- Na4Fe(P3O9)2·4H2O (P-1): r2SCAN+U K0 40 GPa